{"formula": "CrHgCs4Cl8", "sg": "C2/m", "xc": "r2SCAN+U", "calculated band gap [eV]": 1.13}
{"formula": "Sr3N6C2", "sg": "P-1", "xc": "r2SCANh", "calculated band gap [eV]": 2.21}
{"formula": "MgCa3", "sg": "P4/mmm", "xc": "DFT-r2SCAN", "calculated band gap [eV]": 0.00}
{"formula": "NaAuF4", "sg": "P4/mcc", "xc": "DD-r2SCANH with spin-orbit coupling", "calculated band gap [eV]": 6.55}
{"formula": "CdB2O3F2", "sg": "P31m", "xc": "DFT-HSE06", "calculated band gap [eV]": 4.84}
{"formula": "Mn2Sr3Sb2Te2", "sg": "R-3m", "xc": "DFT-HSE06", "calculated band gap [eV]": 1.13}
{"formula": "NaGeBr3", "sg": "Cc", "xc": "r2SCAN+rVV10", "calculated band gap [eV]": 2.90}
{"formula": "CaMgAsH", "sg": "P4/nmm", "xc": "DFT-HSE06", "calculated band gap [eV]": 1.38}
{"formula": "MgLiKSi", "sg": "F-43m", "xc": "DFT-r2SCAN", "calculated band gap [eV]": 0.17}
{"formula": "Lu2PbCaO5", "sg": "Cmcm", "xc": "DFT-r2SCAN", "calculated band gap [eV]": 3.23}
{"formula": "AuCsCl2", "sg": "R-3m", "xc": "DFT-HSE06", "calculated band gap [eV]": 4.33}
{"formula": "CuTmSrTe3", "sg": "Cmcm", "xc": "DFT-PBE", "remark": "4f levels left out", "calculated band gap [eV]": 0.64}